N on O's site with added F near the interface of amorphous SiO2 on amorphous InGaZnO4, 6.5 Å into the amorphous InGaZnO4 from interface 1 | DFT (r2SCAN) (remark: one site in one model; a metastable level in HSE06; the glass itself may hold the carrier; includes a wider rearrangement of the stack; its depth differs with its charge; the same calculation in HSE06 missed its lab check) | (0/-1) charge transition level above the a-InGaZnO4 VBM: 1.35 eV